We ran r²SCAN+rVV10 on H2S/graphene (one molecule, free-standing sheet, one C6 ring missing, 6 rim C replaced by N) (dissociated and chemisorbed) (remark: one such state, which may not be the lowest) and found that its distance of its centre of mass from the sheet's mid-plane is 1.30 Å, its lateral distance of its centre of mass from the defect's centre is 1.39 Å, its Bader charge of the molecule's atoms together is 1.02 e, its shortest distance from the molecule's S to the sheet's N is 1.75 Å, its shortest distance from the molecule's H to the sheet's N is 1.04 Å and its longest S-H distance between the molecule's formerly bonded atoms is 2.067 Å. We ran r²SCAN-D4/SMD//B3LYP-D4 on the aqueous cleavage of the Si-O bond of SiF3-OSO2OH (a cluster model of SiO2 in sulfuric acid) by H3PO4 (3 additional explicit water molecules, 1 M etchant, associative mechanism) (remark: this method missed its lab check) and found that its Gibbs energy of the reactant complex relative to the separated reactants (25 °C) is -49.2 kJ/mol, its Gibbs energy of the first transition state relative to the separated reactants (Si-O forms, 25 °C) is -36.2 kJ/mol, its Gibbs energy of the first intermediate relative to the separated reactants (adduct, 25 °C) is -61.5 kJ/mol, its Gibbs energy of the second transition state relative to the separated reactants (Si-O forms, 25 °C) is -45.3 kJ/mol, its Gibbs energy of the second intermediate relative to the separated reactants (adduct, 25 °C) is -72.0 kJ/mol and its Gibbs energy of the third transition state relative to the separated reactants (Si-O breaks and H transfer, 25 °C) is -39.4 kJ/mol. When (benzene)(1,3-cyclohexadiene)ruthenium adsorbed on a full inhibitor layer of (dimethylamino)trimethylsilane (bound by SiMe3(NMe2) → SiC5H14N* + ½ H2; 1.9 per nm²) on clean (0001) surface of ruthenium (1.57 nm² supercell) is calculated with r²SCAN+rVV10, the shortest distance from the molecule's H to an inhibitor's H is 2.11 Å, the height of the precursor's Ru above the undisturbed layer's top heavy atom is 2.6 Å and the net Bader charge of the adsorbed molecule is 0.00 e. When Na interstitial in a-TeO2 (q = +1 e, averaged over the simulation cells) is calculated with r2SCAN (remark: not checked against measurements; a learned potential made the glass), the barrier to migrate 10 Å from its lowest site is 1.22 eV.